Mg5S4Te (space group I-4m2) (+2% biaxial strain in the (001) plane) was studied in SG4, where its theoretical E<sub>g</sub>^dir equals 1.992 eV.
orthorhombic LaAuSe<sub>2</sub> (space group Pnnm) was studied in HSE06, where its theoretical E<sub>g</sub>^dir equals 2.374 eV.
WMo3S6Te2 (space group P3m1) was studied in HSE06, where its theoretical E<sub>g</sub>^dir equals 1.701 eV.
Within DD-RSH-CAM, LaLuY2O6 (space group Pm) (+1% uniaxial strain along [100]) is found to have a theoretical E<sub>g</sub>^dir of 6.738 eV.
monoclinic Cs<sub>5</sub>H<sub>4</sub>F (space group C2/m) was studied in AK13, where its theoretical E<sub>g</sub>^dir equals 5.856 eV.
Within DD-r2SCANH, hexagonal Y<sub>2</sub>O<sub>3</sub> (space group P-3m1) is found to have a theoretical E<sub>g</sub>^dir of 7.130 eV. Measurements on Y2O3 (cubic, Ia-3) find a band gap of 5.6 eV.
Within SCAN0, wurtzite ZnS (space group P63mc) (+1.5% uniaxial strain along [1-100]) is found to have a theoretical E<sub>g</sub>^dir of 4.373 eV. As measured, unstrained ZnS (2H, P63mc) has a band gap of 3.91 eV (2 K, gap at Gamma).
Within HSE06, LaPdAs (space group F-43m) is found to have a theoretical E<sub>g</sub>^dir of 1.465 eV and a harmonic mean of the directional hole effective masses of 0.174 m0.
rhombohedral In<sub>2</sub>Al<sub>3</sub>As<sub>4</sub>Bi (space group R3m) was studied in TASK, where its theoretical E<sub>g</sub>^dir equals 0.697 eV.
Within HSE06, orthorhombic Cs<sub>2</sub>AuAs (space group Cmcm) (under biaxial strain of +1.5% in the (001) plane) is found to have a theoretical E<sub>g</sub>^dir of 1.601 eV.
Within GLLB-SC, HfZrO4 (space group P-4m2) (+4.5% shear strain between [001] and [110]) is found to have a theoretical E<sub>g</sub>^dir of 7.531 eV.
WSTe (space group R3m) (at 1.5 GPa) was studied in RS-DDH, where its theoretical E<sub>g</sub>^dir equals 1.893 eV.
Within DD-RSH-CAM, Na2Bi2O2SSe (space group P4mm) is found to have a theoretical E<sub>g</sub>^dir of 2.356 eV.
Within DD-RSH-CAM, Al2SiSe (space group I-42d) is found to have a theoretical E<sub>g</sub>^dir of 1.966 eV.
cubic NaAg<sub>3</sub>ZrSe<sub>4</sub> (space group P-43m) was studied in WC, where its theoretical E<sub>g</sub>^dir equals 1.499 eV.
orthorhombic CsRbSn<sub>2</sub>F<sub>6</sub> (space group Amm2) was studied in PBEsol, where its theoretical E<sub>g</sub>^dir equals 2.417 eV.